Relaxed structures from a DFT study of O on As's site next to Si on Ga's site in GaAs (F-43m)

They can include metastable forms, forms that only their symmetry keeps from distorting, and reference structures, such as a clean host or a free molecule. Many lattices were held, and may come from another functional. Learned potentials proposed many of the starting structures, and made any amorphous part.

A supercell with the defect (107 As, 107 Ga, 1 O and 1 Si atoms, charge +1, net moment 1 μB), relaxed in HSE06:
216
Lattice="0 0 -17.0037 17.0042 0 0 0 -17.0043 0" pbc="T T T"
Ga 2.837 -8.512 -16.998
Ga 5.587 -5.584 -16.98
Ga 14.156 -2.819 -16.993
Si 2.62 -2.652 -16.889
Ga 0.249 -0.247 -16.941
As 1.464 -15.613 -15.59
As 7.058 -15.602 -15.596
As 12.777 -15.6 -15.599
As 4.255 -12.755 -15.591
As 9.92 -12.763 -15.596
As 15.604 -12.773 -15.599
As 1.417 -9.923 -15.588
As 7.088 -9.919 -15.591
As 12.762 -9.921 -15.594
As 4.249 -7.085 -15.585
As 9.919 -7.084 -15.59
As 15.599 -7.065 -15.588
As 12.755 -4.254 -15.587
As 1.442 -4.233 -15.555
As 7.084 -4.242 -15.587
As 15.615 -1.452 -15.579
As 4.21 -1.439 -15.584
As 9.918 -1.415 -15.589
Ga 0.006 -14.194 -14.186
Ga 5.672 -14.166 -14.17
Ga 11.349 -14.174 -14.185
Ga 2.839 -11.34 -14.174
Ga 8.511 -11.337 -14.175
Ga 14.176 -11.349 -14.184
Ga 0.004 -8.502 -14.176
Ga 5.68 -8.505 -14.17
Ga 11.337 -8.509 -14.174
Ga 8.503 -5.673 -14.171
Ga 14.167 -5.67 -14.164
Ga 5.663 -2.861 -14.162
Ga 11.337 -2.832 -14.174
Ga 8.495 0.001 -14.18
Ga 14.191 -0.001 -14.179
Ga 2.844 -16.991 -14.125
Ga 2.87 -5.679 -14.144
Ga 16.988 -2.846 -14.119
As 9.922 -15.588 -12.771
As 15.593 -15.59 -12.755
As 1.422 -12.767 -12.769
As 7.09 -12.75 -12.756
As 12.755 -12.754 -12.763
As 4.253 -9.918 -12.759
As 9.921 -9.92 -12.753
As 15.589 -9.922 -12.768
As 1.414 -7.079 -12.757
As 7.088 -7.086 -12.752
As 12.75 -7.089 -12.754
As 9.918 -4.25 -12.759
As 7.071 -1.413 -12.767
As 12.766 -1.42 -12.767
As 4.272 -15.58 -12.732
As 4.258 -4.255 -12.728
As 15.579 -4.272 -12.727
As 1.417 -1.417 -12.734
Ga 0.004 -11.341 -11.352
Ga 11.34 0 -11.352
Ga -0.001 -17 -11.326
Ga 5.683 -17.002 -11.322
Ga 2.839 -14.161 -11.33
Ga 8.513 -14.168 -11.343
Ga 14.172 -14.168 -11.344
Ga 5.674 -11.33 -11.339
Ga 11.34 -11.338 -11.338
Ga 2.839 -8.498 -11.344
Ga 8.506 -8.504 -11.332
Ga 14.17 -8.511 -11.341
Ga 0.001 -5.681 -11.319
Ga 5.682 -5.676 -11.322
Ga 11.331 -5.67 -11.337
Ga 2.836 -2.832 -11.32
Ga 8.496 -2.834 -11.348
Ga 14.161 -2.834 -11.328
As 1.418 -15.577 -9.92
As 7.103 -15.581 -9.916
As 12.75 -15.584 -9.932
As 9.922 -12.752 -9.919
As 4.256 -12.738 -9.917
As 15.586 -12.746 -9.931
As 1.418 -9.914 -9.935
As 7.085 -9.915 -9.915
As 12.753 -9.92 -9.919
As 4.253 -7.088 -9.918
As 9.917 -7.083 -9.915
As 15.583 -7.099 -9.913
As 1.417 -4.254 -9.916
As 12.74 -4.252 -9.914
As 7.093 -4.249 -9.917
As 4.258 -1.415 -9.917
As 9.918 -1.415 -9.935
As 15.582 -1.415 -9.92
Ga 2.843 -16.991 -8.513
Ga 8.517 -17.001 -8.499
Ga 14.163 -16.998 -8.512
Ga 0 -14.156 -8.511
Ga 5.68 -14.158 -8.507
Ga 11.34 -14.169 -8.502
Ga 2.838 -11.313 -8.503
Ga 8.505 -11.333 -8.501
Ga 14.171 -11.337 -8.501
Ga 5.67 -8.498 -8.492
Ga 11.334 -8.504 -8.501
Ga 17.002 -8.516 -8.5
Ga 2.838 -5.669 -8.504
Ga 8.502 -5.666 -8.491
Ga 14.159 -5.678 -8.506
Ga 5.677 -2.832 -8.504
Ga 11.317 -2.836 -8.5
Ga 17.001 -2.833 -8.513
As 4.26 -15.575 -7.098
As 9.93 -15.584 -7.076
As 15.576 -15.572 -7.103
As 12.754 -12.752 -7.083
As 1.416 -12.734 -7.1
As 7.089 -12.744 -7.079
As 4.249 -9.9 -7.066
As 9.918 -9.915 -7.081
As 15.587 -9.927 -7.075
As 1.421 -7.089 -7.089
As 7.079 -7.075 -7.071
As 12.746 -7.086 -7.078
As 4.257 -4.252 -7.093
As 15.582 -4.252 -7.099
As 9.902 -4.244 -7.064
As 1.417 -1.409 -7.11
As 7.089 -1.413 -7.088
As 12.74 -1.408 -7.095
Ga 0.021 -16.97 -5.713
Ga 5.676 -16.987 -5.681
Ga 11.343 -17.001 -5.652
Ga 8.509 -14.163 -5.664
Ga 14.173 -14.165 -5.662
Ga 2.848 -14.145 -5.696
Ga 0.002 -11.344 -5.657
Ga 5.672 -11.325 -5.66
Ga 11.336 -11.334 -5.666
Ga 8.5 -8.497 -5.662
Ga 14.164 -8.508 -5.666
Ga 5.663 -5.655 -5.653
Ga 11.327 -5.669 -5.662
Ga 16.988 -5.683 -5.693
Ga 2.857 -2.802 -5.707
Ga 14.149 -2.844 -5.697
Ga 2.833 -8.482 -5.641
Ga 8.478 -2.827 -5.644
As 1.418 -15.559 -4.295
As 7.086 -15.583 -4.253
As 4.252 -12.75 -4.252
As 15.588 -7.086 -4.251
As 1.451 -4.252 -4.292
As 4.234 -1.39 -4.269
As 15.568 -1.366 -4.3
As 12.773 -15.59 -4.233
As 15.593 -12.766 -4.233
As 9.925 -12.749 -4.242
As 1.418 -9.919 -4.245
As 7.081 -9.903 -4.237
As 12.752 -9.921 -4.242
As 9.905 -7.075 -4.237
As 4.237 -7.04 -4.212
As 7.041 -4.23 -4.211
As 12.752 -4.246 -4.25
As 9.915 -1.414 -4.244
Ga 16.828 -2.989 -3.058
Ga 2.733 -0.044 -2.86
Ga 8.5 -16.996 -2.833
Ga 14.192 -16.994 -2.797
Ga 0.009 -14.202 -2.83
Ga 5.654 -14.184 -2.839
Ga 11.347 -14.169 -2.826
Ga 2.835 -11.341 -2.83
Ga 8.501 -11.332 -2.828
Ga 14.17 -11.347 -2.828
Ga 5.659 -8.483 -2.822
Ga 11.331 -8.5 -2.832
Ga 16.998 -8.511 -2.835
Ga 8.481 -5.655 -2.824
Ga 14.166 -5.672 -2.845
Ga 2.807 -5.629 -2.779
Ga 5.609 -2.784 -2.811
Ga 11.331 -2.832 -2.832
As 4.203 -15.621 -1.454
As 15.761 -15.75 -1.381
As 9.919 -15.586 -1.416
As 1.421 -12.767 -1.421
As 7.075 -12.76 -1.422
As 12.802 -12.801 -1.402
As 4.251 -9.919 -1.416
As 9.916 -9.913 -1.407
As 15.588 -9.923 -1.415
As 1.414 -7.095 -1.411
As 12.756 -7.081 -1.415
As 7.028 -7.026 -1.399
As 9.915 -4.248 -1.415
As 15.595 -4.238 -1.396
As 7.075 -1.408 -1.414
As 12.753 -1.416 -1.418
As 4.066 -4.061 -1.319
O 1.523 -1.64 -0.525
Ga 5.634 -17.001 -0.031
Ga 14.267 -14.262 -0.015
Ga 2.854 -14.176 -0.013
Ga 8.49 -14.178 -0.004
Ga 11.357 -11.357 -0.005
Ga 0.01 -11.346 -0.007
Ga 5.671 -11.337 -0.002
Ga 8.478 -8.476 -0.002
Ga 14.181 -8.497 -0.002
Ga 0.029 -5.665 -0.002
Ga 11.333 -5.665 -0.001
Ga 8.5 -2.825 -0.003
Ga 11.336 0.002 0.001
